the bands' velocities (r²SCAN, with PBEsol's spin-orbit correction) run on Sc3Sb2Te in No. 71 finished: plasma energy in r2SCAN = 3.67 eV
r²SCAN run on (101) Fe2Ni surface in No. 139 finished: surface energy = 2.32 J/m²
r²SCAN, of the electrons alone, at long wavelengths run on NaBiS2 in No. 166 finished: birefringence = 0.746, refractive index = 2.762
r²SCAN run on HfZrSi2 in Amm2 finished: density = 7.85 g/cm³, energy above competing phases = 3 meV/atom, cohesive energy = 6.28 eV/atom, states at Fermi level = 0.23 per eV per atom
Boltzmann equation in PET-MAD, on a structure that the potential relaxed and DFT didn't, with Rh's mass set to 27 run on MgRh2TiO6 in No. 146, temperature: 300, mass of: Rh, mass: 27.0 finished: share of the lattice thermal conductivity that is tunnelling between modes at 300 K by the Boltzmann equation in a learned potential, with one element's mass changed = 2.89 %, share of the heat-carrying phonons' scattering that is by four-phonon collisions at 300 K by the Boltzmann equation in a learned potential, with one element's mass changed = 3.3 %, free path beyond which half of the heat is carried at 300 K by the Boltzmann equation in a learned potential, with one element's mass changed = 60.1 nm, lattice thermal conductivity along a at 300 K by the Boltzmann equation in a learned potential, with one element's mass changed = 13.46 W/(m K), lattice thermal conductivity along b at 300 K by the Boltzmann equation in a learned potential, with one element's mass changed = 13.46 W/(m K), lattice thermal conductivity along c at 300 K by the Boltzmann equation in a learned potential, with one element's mass changed = 13.53 W/(m K)
r²SCAN run on delafossite CuScO2 in No. 166, temperature: 300 finished: share of the heat-carrying phonons' scattering that is by four-phonon collisions at 300 K by the Boltzmann equation in r2SCAN = 17.4 %, free path beyond which half of the heat is carried at 300 K by the Boltzmann equation in r2SCAN = 76.2 nm, ratio of the lattice thermal conductivity to the linear expansion at 300 K in r2SCAN = 6.26 MW/m
r²SCAN+D4 run on HfGeTe in No. 129 finished: density = 9.03 g/cm³, energy above competing phases = -30 meV/atom, states at Fermi level = 0.20 per eV per atom; vs experiment: density = 9.88 g/cm³ (tetragonal, X-ray density)
r²SCAN+rVV10 run on NiGeS in No. 198 finished: density = 6.17 g/cm³, energy above competing phases = 20 meV/atom, cohesive energy = 4.44 eV/atom